DFT results

* HfTiSe3 in Pnma: r²SCAN+rVV10 largest local moment 0.92 Bohr magnetons, μ_0M 0.00 T, magnitude of the spin polarization at the Fermi level 0.00 %, ferromagnetic stabilization energy relative to the lowest competing magnetic order -36 meV per magnetic atom
* Ge2TcO6 in P21/c: r²SCAN largest local moment 1.34 Bohr magnetons, μ_0M 0.00 T, ferromagnetic stabilization energy relative to the lowest competing magnetic order -170 meV per magnetic atom